HSE run on AlCrS3 (Cmc2_1) finished: calculated band-gap energy = 2.10 eV
HSE06+D3(BJ) run on Al5N4 (R-3m) finished: calculated band-gap energy = 0.00 eV
r2SCAN+rVV10 run on NbTaO2Br4I2 (Cm), -0.8% uniaxial strain parallel to [001] finished: calculated band-gap energy = 1.18 eV
HSE run on ordered BeS0.5Se0.5 (P-4m2) finished: calculated band-gap energy = 3.38 eV
PBEsol+SOC run on B2 MnPd (Pm-3m), +1.8% shear strain between [110] and [001] (remark: not the ground state) finished: calculated band-gap energy = 0.00 eV; vs lab value: unstrained MnPd (P4/mmm): band gap 0 eV (metallic, no gap)
BEEF-vdW run on Al3NiPtRh (P3m1) finished: calculated band-gap energy = 0.00 eV
PBEsol+D3 run on Ga2SSe2 (Imm2), +2% isotropic strain within the (001) plane finished: calculated band-gap energy = 1.15 eV
HISS run on MoSbBi (I4/mmm), +0.5% isotropic strain within the (001) plane finished: calculated band-gap energy = 0.00 eV